Relaxed structures from a DFT study of the reaction Ru(chd)(CO)3* → Ru(chd)(CO)2* + CO* on Al-terminated RuAl(100) precovered with 1.2 chd per nm²

They can include metastable forms and reference structures, such as a clean host or a free molecule. Learned potentials proposed many of the starting structures, and made any amorphous part.

A slab (Al72C12H16Ru54), relaxed in rev-vdW-DF2 with the first 72 atoms held:
154
Lattice="12.6974 0 0 0 12.6974 0 0 0 30" pbc="T T F"
Al 0 0 6
Al 4.233 0 6
Al 8.465 0 6
Al 2.116 2.116 6
Al 6.349 2.116 6
Al 10.581 2.116 6
Al 0 4.233 6
Al 4.233 4.233 6
Al 8.465 4.233 6
Al 2.116 6.349 6
Al 6.349 6.349 6
Al 10.581 6.349 6
Al 0 8.465 6
Al 4.233 8.465 6
Al 8.465 8.465 6
Al 2.116 10.581 6
Al 6.349 10.581 6
Al 10.581 10.581 6
Ru 2.116 0 7.496
Ru 6.349 0 7.496
Ru 10.581 0 7.496
Ru 0 2.116 7.496
Ru 4.233 2.116 7.496
Ru 8.465 2.116 7.496
Ru 2.116 4.233 7.496
Ru 6.349 4.233 7.496
Ru 10.581 4.233 7.496
Ru 0 6.349 7.496
Ru 4.233 6.349 7.496
Ru 8.465 6.349 7.496
Ru 2.116 8.465 7.496
Ru 6.349 8.465 7.496
Ru 10.581 8.465 7.496
Ru 0 10.581 7.496
Ru 4.233 10.581 7.496
Ru 8.465 10.581 7.496
Al 0 0 8.993
Al 4.233 0 8.993
Al 8.465 0 8.993
Al 2.116 2.116 8.993
Al 6.349 2.116 8.993
Al 10.581 2.116 8.993
Al 0 4.233 8.993
Al 4.233 4.233 8.993
Al 8.465 4.233 8.993
Al 2.116 6.349 8.993
Al 6.349 6.349 8.993
Al 10.581 6.349 8.993
Al 0 8.465 8.993
Al 4.233 8.465 8.993
Al 8.465 8.465 8.993
Al 2.116 10.581 8.993
Al 6.349 10.581 8.993
Al 10.581 10.581 8.993
Ru 2.116 0 10.489
Ru 6.349 0 10.489
Ru 10.581 0 10.489
Ru 0 2.116 10.489
Ru 4.233 2.116 10.489
Ru 8.465 2.116 10.489
Ru 2.116 4.233 10.489
Ru 6.349 4.233 10.489
Ru 10.581 4.233 10.489
Ru 0 6.349 10.489
Ru 4.233 6.349 10.489
Ru 8.465 6.349 10.489
Ru 2.116 8.465 10.489
Ru 6.349 8.465 10.489
Ru 10.581 8.465 10.489
Ru 0 10.581 10.489
Ru 4.233 10.581 10.489
Ru 8.465 10.581 10.489
Al 6.352 2.123 11.947
Al 12.694 0.008 11.966
Al 2.114 2.105 11.957
Al 10.579 2.101 11.965
Al 4.231 4.228 11.952
Al 8.467 4.222 11.956
Al 12.696 4.239 11.954
Al 2.115 6.354 11.956
Al 6.348 6.355 11.952
Al 10.583 6.35 11.954
Al 0.002 8.454 11.957
Al 4.231 8.478 11.965
Al 8.46 8.476 11.959
Al 2.127 10.587 11.977
Al 6.35 10.57 11.984
Al 10.577 10.592 11.974
Al 4.228 12.688 11.972
Al 8.471 12.693 11.976
Ru 0 2.124 13.513
Ru 4.23 2.092 13.511
Ru 8.467 2.085 13.536
Ru 2.114 4.231 13.523
Ru 6.348 4.239 13.52
Ru 10.581 4.229 13.527
Ru 4.233 6.347 13.519
Ru 8.463 6.345 13.516
Ru 0 6.362 13.538
Ru 2.1 8.49 13.521
Ru 6.347 8.476 13.533
Ru 10.592 8.49 13.5
Ru 0.003 10.572 13.461
Ru 6.348 12.687 13.466
Ru 4.206 10.609 13.565
Ru 8.504 10.61 13.55
Ru 2.161 12.67 13.559
Ru 10.529 12.662 13.586
Al 6.349 2.095 14.728
Al 10.577 6.375 14.749
Al 8.485 8.49 14.745
Al 12.693 12.677 14.714
Al 2.123 2.092 14.764
Al 10.582 2.091 14.777
Al -0.001 4.241 14.776
Al 4.232 4.208 14.756
Al 8.462 4.21 14.763
Al 2.117 6.371 14.758
Al 6.348 6.362 14.773
Al 4.215 8.488 14.758
Al 12.685 8.501 14.863
Al 6.362 10.611 14.853
Al 4.316 0.001 15.015
Al 2.038 10.588 15.009
Al 10.673 10.57 15.045
Al 8.364 12.68 15.061
H 5.81 1.932 16.684
H 0.542 12.498 16.677
C 11.167 10.226 17.049
C 12.088 9.054 17.105
C 1.431 10.513 17.08
C 6.955 11.183 17.119
C 7.872 12.357 17.065
C 4.916 12.642 17.08
C 0.762 9.222 17.194
C 5.585 11.349 17.2
H 11.682 8.055 17.299
H 7.365 10.184 17.308
H 1.385 8.335 17.353
H 4.959 10.463 17.356
C 5.792 1.14 17.487
H 10.203 9.939 17.51
C 0.552 11.708 17.48
H 8.836 12.074 17.524
H 2.394 10.505 17.616
H 3.951 12.634 17.611
H 7.854 1.722 17.816
H 11.188 12.293 17.794
C 7.241 0.806 17.883
C 11.797 11.375 17.867
H 5.309 1.695 18.311
H 1.029 12.261 18.309
H 7.233 0.51 18.949
H 11.796 11.083 18.935
